{"compound": "Na2Nb4O5Cl2", "space_group": "I4/mmm", "method": "r2SCAN meta-GGA", "formation energy from the elements [eV/atom]": -2.3}
{"compound": "Na₇Be₈MnSiO₄(AsO₄)₇", "space_group": "C2", "method": "r2SCAN meta-GGA", "formation energy from the elements [eV/atom]": -2.2}